Simulation summary

[r2SCAN molecular dynamics] rearranged amorphous Al₂O₃ with OH, then modified by adding 5.4 HF per nm², recoil ejection of AlF2 from the surface, kick along the outward normal to the group AlF2 as a whole, which has 2 Al-O and 1 Al-F bonds to the surface and whose Al lies 1.29 Å below the highest atom, 1.11 nm² cell at 0 K, one trajectory after a recoil of 10.2 eV, the departing fragment being the kicked atoms with any ligands that hung on them, less any that have broken away (remark: may be off, as the trajectory didn't conserve energy well; a learned potential made the glass): F_restore on the departing fragment, t = 10.3 fs = 3.92 eV/Å, F_restore on the departing fragment, t = 20.8 fs = 4.49 eV/Å, F_restore on the departing fragment, t = 32.8 fs = 4.62 eV/Å, F_restore on the departing fragment, t = 47.8 fs = 1.37 eV/Å, F_restore on the departing fragment, t = 65.8 fs = 3.82 eV/Å, F_restore on the departing fragment, t = 98.17 fs = 0.22 eV/Å
[r2SCAN molecular dynamics] (100)-oriented aluminum with 18.9 × 10¹⁴ chlorine atoms/cm² added to its bare surface, recoil ejection of AlCl2 from the surface, kick along the outward normal to the group AlCl2 as a whole, which has 2 Al-Cl bonds to the surface and whose Al lies 1.30 Å below the highest atom, 1.27 nm² cell at 0 K, one trajectory after a recoil of 2.353 eV, the departing fragment being the kicked atoms with any ligands that hung on them, less any that have broken away (remark: may be off, as the trajectory didn't conserve energy well): F_restore on the departing fragment, t = 845.45 fs = 0.17 eV/Å, F_restore on the departing fragment, t = 977.91 fs = 0.05 eV/Å
[r2SCAN molecular dynamics] fluorinated monoclinic ZrO₂(-111) surface with 18.0 F atoms per nm², recoil ejection of ZrF from the surface, kick along the outward normal to the group ZrF as a whole with ligands that it shared with its neighbours, which has 3 Zr-O, 3 Zr-F and 1 F-Zr bonds to the surface and whose Zr lies 2.30 Å below the highest atom, 1.33 nm² cell at 0 K, one trajectory after a recoil of 17.5 eV, the departing fragment being the kicked atoms with any ligands that hung on them, less any that have broken away (remark: may be off, as the trajectory didn't conserve energy well): F_restore on the departing fragment, t = 365.72 fs = 1.33 eV/Å
[r2SCAN molecular dynamics] bare m-HfO₂(-111) surface with HCl added (3.1 per nm²), recoil ejection of HfCl from the surface, kick along the outward normal to the group HfCl as a whole, which has 5 Hf-O bonds to the surface and whose Hf lies 2.47 Å below the highest atom, 1.31 nm² cell at 0 K, one trajectory after a recoil of 25.35 eV, the departing fragment being the kicked atoms with any ligands that hung on them, less any that have broken away: F_restore on the departing fragment, t = 277.3 fs = -1.89 eV/Å, F_restore on the departing fragment, t = 317.8 fs = -0.56 eV/Å